Computed values

| Crystal | Space group | Case | Functional | Remark | Surface energy [J/m2] | experimental value |
|---|---|---|---|---|---|---|
| Cu2Sb-type MnAlGe | P4/nmm | (100) surface, 3.8 Å film | PBEsol | - | 1.7 | - |
| Nb$_2$TaCN$_2$ | I4mm, No. 107 | (110) surface, film 6.6 angstroms in thickness | MACE-MPA-0 (machine-learned potential) | - | 1.4 | - |
| delafossite CuInO2 | R-3m | (11-20) surface, 8.4 Å film | CHGNet 0.3.0 (machine-learned potential) | - | 0.5 | - |
| L12 Pd$_3$Fe | Pm$\bar{3}$m, No. 221 | (111) surface, film 4.4 angstroms in thickness | MACE-MPA-0 (machine-learned potential) | - | 1.4 | - |
| ScCu$_2$AlO$_4$ | P$\bar{3}$m1, No. 164 | (11$\bar{2}$0) surface, film 7.5 angstroms in thickness | rigid-ion Morse (force field) | - | 1.1 | - |
| KMgAs | P4/nmm, No. 129 | (100) surface, film 6.9 angstroms in thickness | PET-OMat-S+D3(BJ) (machine-learned potential) | - | 0.7 | - |
| wurtzite MgSe | - | (11$\bar{2}$0) surface, film 6.3 angstroms in thickness | PBEsol | - | 0.5 | - |
| Mn$_2$GaSi | Pmn2$_1$, No. 31 | (100) surface, film 3.8 angstroms in thickness | LDA | doubtful: it includes the strain energy of another functional's geometry | 1.9 | - |
| ScAlN2 | R-3m | (11-20) surface, 9.2 Å film | MACE-MPA-0+D3(BJ) (machine-learned potential) | - | 3.1 | - |
| MnFePtNi | P4mm, No. 99 | (110) surface, film 5.7 angstroms in thickness | MACE-MPA-0 (machine-learned potential) | - | 1.9 | - |
| Mg3Zn2O5 | I4/mmm | (110) surface, 6.4 Å film | PBE | doubtful: it includes the strain energy of another functional's geometry | 0.7 | - |
| CdHgZn$_3$S$_5$ | R3m, No. 160 | (11$\bar{2}$0) surface, film 7.8 angstroms in thickness | PBEsol | - | 0.3 | - |
| NbWO$_4$ | Cmmm, No. 65 | (100) surface, film 3.5 angstroms in thickness | PET-OMAD-S (machine-learned potential) | - | 1.4 | - |
| hcp Fe | P6$_3$/mmc, No. 194 | (11$\bar{2}$0) surface, film 7.3 angstroms in thickness | PBEsol | doubtful | 4.2 | Fe (α (bcc), Im-3m): mean surface energy 2.2 J/m² |
| MgZnO$_2$ | R$\bar{3}$m, No. 166 | (10$\bar{1}$0) surface, film 5.3 angstroms in thickness | PBE | - | 1.4 | - |
| Li$_3$Ga$_2$ | R$\bar{3}$m, No. 166 | (0001) surface, film 4.6 angstroms in thickness | r²SCAN | doubtful: it includes the strain energy of another functional's geometry | 0.7 | - |